First-principles data

Calculations on a free-standing (001) film of 6 cation layers cut from antipolar orthorhombic (Pbca) HfO2 (indexed on a 10.0 × 5.2 × 5.0 Å cell, bare, doped with 2 La for Hf and 1 O vacancy per 52 Å² cell, dopants in the second cation layer) with r2SCAN+rVV10 (remark: not checked against measurements; includes a lasting rearrangement of the host) yield a mean effective coordination number of La of 6.3, a mean bond length of La of 2.466 Å, a mean Bader charge of La of 2.17 e, a shortest distance from La to La of 4.17 Å, a shortest distance from La to O vacancy of 1.91 Å and a mean change in the bond vectors far from the dopants of 0.05 Å.